First-principles data

| compound | case | functional | remark | result |
|---|---|---|---|---|
| transition state in the aqueous oxidation of the Ge-H bond of GeH2(GeH3)-H (a cluster model of germanium) by H2O2 with F⁻ | 3 further explicit waters, etchant at 1 mol/L, its parts already together, one-step oxidation; at this point: Ge-O forms, H-O forms, Ge-H breaks, O-O breaks and H transfer | ωB97M-V/SMD//B3LYP-D4 | probably too high, as this functional overestimates saddles with a long O-O bond | WBI of the Ge–H bond to the leaving group 0.59; IAO partial charge of the central Ge 0.34 e; IAO charge on the leaving H 0.05 e; Ge-O WBO (bond being formed) 0.14 |
| Ti solute at the Σ9(114)[1-10] STGB in fcc Ir | solute concentration at the boundary of 1 atom/1.25 nm² | r²SCAN | not checked against measurements; the parted cell's thin grains changed as it relaxed | energy change on moving the solute from a substitutional site in bulk Ir to its most stable site on either fracture surface -0.62 eV |